Calculated properties

the aqueous conversion of [Pb(C3H2O4)2(H2O)]²⁻ (distorted seesaw, singlet, ligand bound by 3 carboxyl O) to [Pb(C3H2O4)2]²⁻ (seesaw, singlet, ligand bound by 4 carboxyl O) (balanced by liquid water; ligand, in any protonation state: malonate) was studied in ωB97M-V/SMD//B3LYP-D4 with no outer waters (remark: not checked against measurements), where its standard Gibbs energy change at 25 °C equals -12.2 kJ/mol.
Within ωB97M-V/SMD//B3LYP-D4 with 12 explicit outer waters and a learned potential's vibrations, the aqueous conversion of [Mn(NH3)6]³⁺ (octahedral, quintet) to [Mn(NH3)6]³⁺ (octahedral, triplet) (remark: not checked against measurements; unsure by about 10 kJ/mol) is found to have a standard Gibbs energy change at 25 °C of 20.0 kJ/mol.
the aqueous conversion of [Ba(C2H4O7P2)(H2O)4]²⁻ (distorted capped trigonal prismatic, singlet, ligand bound by 3 phosphoryl O, protonated at alcohol O) to [Ba(C2H4O7P2)(H2O)6]²⁻ (dodecahedral, singlet, ligand bound by 2 phosphoryl O, protonated at alcohol O) (balanced by liquid water; ligand, in any protonation state: 1-hydroxyethane-1,1-diphosphonate) was studied in r2SCAN-D4/SMD//B3LYP-D4 with no outer waters (remark: not checked against measurements), where its standard Gibbs energy change at 25 °C equals 8.9 kJ/mol.
Within ωB97M-V/SMD//B3LYP-D4 with no outer waters, the aqueous conversion of [Fe(C4H5NO4)(H2O)3]⁺ (distorted octahedral, sextet, ligand bound by 1 amine N and 2 carboxyl O) to [Fe(C4H6NO4)(OH)(H2O)2]⁺ (octahedral, sextet, ligand bound by 1 amine N and 2 carboxyl O, protonated at carboxyl O) (balanced by liquid water; ligand, in any protonation state: iminodiacetate) (remark: not checked against measurements) is found to have a standard Gibbs energy change at 25 °C of 18.2 kJ/mol.
Within PBE0-D3(BJ)/SMD//B3LYP-D4 with no outer waters, the aqueous conversion of [Ce(C2H4NO2)(H2O)6]²⁺ (dodecahedral, doublet, ligand bound by 1 O on N and 1 carbonyl O, protonated at amide N) to [Ce(C2H4NO2)(H2O)7]²⁺ (capped square antiprismatic, doublet, ligand bound by 1 O on N and 1 carbonyl O, protonated at amide N) (balanced by liquid water; ligand, in any protonation state: acetohydroxamate) (remark: not checked against measurements) is found to have a standard Gibbs energy change at 25 °C of 1.5 kJ/mol.
Within r2SCAN-D4/SMD//B3LYP-D4 with no outer waters, the aqueous conversion of [Ta(C6H6NO6)(OH)2(H2O)] (pentagonal bipyramidal, singlet, ligand bound by 1 amine N and 3 carboxyl O) to [Ta(C6H6NO6)(OH)2] (octahedral, singlet, ligand bound by 1 amine N and 3 carboxyl O) (balanced by liquid water; ligand, in any protonation state: nitrilotriacetate) (remark: not checked against measurements) is found to have a standard Gibbs energy change at 25 °C of 14.4 kJ/mol.
the aqueous conversion of [Y(NO3)(OH)(H2O)5]⁺ (distorted dodecahedral, singlet, ligand bound by 2 O) to [Y(NO3)(OH)(H2O)4]⁺ (pentagonal bipyramidal, singlet, ligand bound by 2 O) (balanced by liquid water; ligand, in any protonation state: nitrate) was studied in ωB97M-V/SMD//B3LYP-D4 with no outer waters (remark: not checked against measurements), where its standard Gibbs energy change at 25 °C equals 3.4 kJ/mol.
the aqueous conversion of [Te(PO4)(OH)5]²⁻ (octahedral, singlet, ligand bound by 1 phosphoryl O) to [TeO(HPO4)(OH)4]²⁻ (octahedral, singlet, ligand bound by 1 phosphoryl O, protonated at phosphoryl O) (balanced by liquid water; ligand, in any protonation state: phosphate) was studied in PBE0-D3(BJ)/SMD//B3LYP-D4 with no outer waters (remark: not checked against measurements), where its standard Gibbs energy change at 25 °C equals -6.4 kJ/mol.
Within ωB97M-V/SMD//B3LYP-D4 with 12 explicit outer waters and a learned potential's vibrations, the aqueous conversion of [WO2(C2HO4)(C2O4)(OH)]²⁻ (octahedral, singlet, ligand bound by 3 carboxyl O, protonated at carboxyl O) to [WO2(C2O4)2]²⁻ (octahedral, singlet, ligand bound by 4 carboxyl O) (balanced by liquid water; ligand, in any protonation state: oxalate) (remark: not checked against measurements; unsure by about 10 kJ/mol) is found to have a standard Gibbs energy change at 25 °C of 11.0 kJ/mol.
Within ωB97M-V/SMD//B3LYP-D4 with 12 explicit outer waters and a learned potential's vibrations, the aqueous conversion of [Sr(C4H4O6)(OH)(H2O)5]⁻ (dodecahedral, singlet, ligand bound by 2 carboxyl O, protonated at alcohol O ×2) to [Sr(C4H4O6)(OH)(H2O)3]⁻ (capped trigonal prismatic, singlet, ligand bound by 2 alcohol OH and 1 carboxyl O, protonated at coordinated alcohol O ×2) (balanced by liquid water; ligand, in any protonation state: L-tartrate) (remark: not checked against measurements; unsure by about 10 kJ/mol) is found to have a standard Gibbs energy change at 25 °C of 2.0 kJ/mol.
Within r2SCAN-D4/SMD//B3LYP-D4 with no outer waters, the aqueous conversion of [ReO3(C2H4O2)(OH)] (distorted trigonal bipyramidal, singlet, ligand bound by 1 carboxyl O, protonated at carboxyl O) to [ReO3(C2H3O2)] (trigonal bipyramidal, singlet, ligand bound by 2 carboxyl O) (balanced by liquid water; ligand, in any protonation state: acetate) (remark: not checked against measurements) is found to have a standard Gibbs energy change at 25 °C of 11.3 kJ/mol.
the aqueous conversion of [TeO(C2O4)(OH)4]²⁻ (octahedral, singlet, ligand bound by 1 carboxyl O) to [TeO2(C2O4)(OH)2]²⁻ (octahedral, singlet, ligand bound by 2 carboxyl O) (balanced by liquid water; ligand, in any protonation state: oxalate) was studied in PBE0-D3(BJ)/SMD//B3LYP-D4 with no outer waters (remark: not checked against measurements), where its standard Gibbs energy change at 25 °C equals 2.6 kJ/mol.
the aqueous conversion of [La(C2H3O2)(OH)(H2O)7]⁺ (capped square antiprismatic, singlet, ligand bound by 1 carboxyl O) to [La(C2H3O2)(OH)(H2O)4]⁺ (pentagonal bipyramidal, singlet, ligand bound by 2 carboxyl O) (balanced by liquid water; ligand, in any protonation state: acetate) was studied in ωB97M-V/SMD//B3LYP-D4 with no outer waters (remark: not checked against measurements), where its standard Gibbs energy change at 25 °C equals -16.1 kJ/mol.
the aqueous conversion of [Hf(C6H10NO4)(OH)(H2O)2] (distorted capped trigonal prismatic, singlet, ligand bound by 2 alcohol O, 1 amine N and 1 carboxyl O) to [Hf(C6H11NO4)(OH)2] (octahedral, singlet, ligand bound by 1 alcohol O, 1 alcohol OH, 1 amine N and 1 carboxyl O, protonated at coordinated alcohol O) (balanced by liquid water; ligand, in any protonation state: bicinate) was studied in PBE0-D3(BJ)/SMD//B3LYP-D4 with no outer waters (remark: not checked against measurements), where its standard Gibbs energy change at 25 °C equals -10.8 kJ/mol.
the aqueous conversion of [PbBr(H2O)4]⁺ (roughly square pyramidal, singlet) to [PbBr(H2O)3]⁺ (seesaw, singlet) (balanced by liquid water) was studied in PBE0-D3(BJ)/SMD//B3LYP-D4 with no outer waters (remark: not checked against measurements), where its standard Gibbs energy change at 25 °C equals -8.5 kJ/mol.
the aqueous conversion of [NbO(C3H2O4)(C3H3O4)(H2O)2] (distorted pentagonal bipyramidal, singlet, ligand bound by 4 carboxyl O, protonated at carboxyl O) to [NbO(C3H2O4)(C3H3O4)(H2O)] (octahedral, singlet, ligand bound by 4 carboxyl O, protonated at carboxyl O) (balanced by liquid water; ligand, in any protonation state: malonate) was studied in ωB97M-V/SMD//B3LYP-D4 with no outer waters (remark: not checked against measurements), where its standard Gibbs energy change at 25 °C equals 6.6 kJ/mol.
Within r2SCAN-D4/SMD//B3LYP-D4 with no outer waters, the aqueous conversion of [HfF4(H2O)4] (dodecahedral, singlet) to [HfF4(H2O)2] (octahedral, singlet) (liquid water as the balancing species) (remark: not checked against measurements) is found to have a standard Gibbs energy change at 25 °C of -24.0 kJ/mol.
Within r2SCAN-D4/SMD//B3LYP-D4 with no outer waters, the aqueous conversion of [Mn(C3H2O4)(OH)(H2O)3]⁻ (trigonal bipyramidal, sextet, ligand bound by 1 carboxyl O) to [Mn(C3H2O4)(OH)(H2O)2]⁻ (trigonal bipyramidal, sextet, ligand bound by 2 carboxyl O) (balanced by liquid water; ligand, in any protonation state: malonate) (remark: not checked against measurements) is found to have a standard Gibbs energy change at 25 °C of -12.4 kJ/mol.
Within ωB97M-V/SMD//B3LYP-D4 with 12 explicit outer waters and a learned potential's vibrations, the aqueous conversion of [WOF2(OH)2]⁻ (trigonal bipyramidal, doublet) to [WOF2(OH)2(H2O)]⁻ (octahedral, doublet) (liquid water as the balancing species) (remark: not checked against measurements; unsure by about 10 kJ/mol) is found to have a standard Gibbs energy change at 25 °C of 12.0 kJ/mol.
the aqueous conversion of [Pb(C6H6O7)(H2O)5] (pentagonal pyramidal, singlet, ligand bound by 1 carboxyl O, protonated at alcohol O and carboxyl O) to [Pb(C6H6O7)(H2O)4] (square pyramidal, singlet, ligand bound by 1 carboxyl O, protonated at alcohol O and carboxyl O) (balanced by liquid water; ligand, in any protonation state: citrate) was studied in ωB97M-V/SMD//B3LYP-D4 with 12 explicit outer waters and a learned potential's vibrations (remark: not checked against measurements; unsure by about 10 kJ/mol), where its standard Gibbs energy change at 25 °C equals 16.0 kJ/mol.
Within PBE0-D3(BJ)/SMD//B3LYP-D4 with no outer waters, the aqueous conversion of [Ce(C4H5NO4)(H2O)6]⁺ (tricapped trigonal prismatic, doublet, ligand bound by 1 amine N and 2 carboxyl O) to [Ce(C4H6NO4)(OH)(H2O)5]⁺ (square antiprismatic, doublet, ligand bound by 2 carboxyl O, protonated at amine N) (balanced by liquid water; ligand, in any protonation state: iminodiacetate) (remark: not checked against measurements; a structure keeps a stray imaginary mode) is found to have a standard Gibbs energy change at 25 °C of 27.9 kJ/mol.
Within PBE0-D3(BJ)/SMD//B3LYP-D4 with no outer waters, the aqueous conversion of [Ce(C2H3O2)2(OH)(H2O)3] (distorted dodecahedral, doublet, ligand bound by 4 carboxyl O) to [Ce(C2H3O2)2(OH)(H2O)3] (pentagonal bipyramidal, doublet, ligand bound by 3 carboxyl O) (ligand, in any protonation state: acetate) (remark: not checked against measurements) is found to have a standard Gibbs energy change at 25 °C of -1.3 kJ/mol.
the aqueous conversion of [Co(C7H3NO4)(H2O)3] (distorted octahedral, quartet, ligand bound by 2 carboxyl O and 1 ring N) to [Co(C7H3NO4)(H2O)2] (trigonal bipyramidal, quartet, ligand bound by 2 carboxyl O and 1 ring N) (balanced by liquid water; ligand, in any protonation state: dipicolinate) was studied in ωB97M-V/SMD//B3LYP-D4 with no outer waters (remark: not checked against measurements), where its standard Gibbs energy change at 25 °C equals 14.6 kJ/mol.
the aqueous conversion of [Cu(C3H4N2)2(OH)(H2O)2]⁺ (square pyramidal, doublet, ligand bound by 2 ring N, protonated at ring N ×2) to [Cu(C3H4N2)2(OH)(H2O)]⁺ (square planar, doublet, ligand bound by 2 ring N, protonated at ring N ×2) (balanced by liquid water; ligand, in any protonation state: pyrazole) was studied in r2SCAN-D4/SMD//B3LYP-D4 with no outer waters (remark: not checked against measurements), where its standard Gibbs energy change at 25 °C equals 5.1 kJ/mol.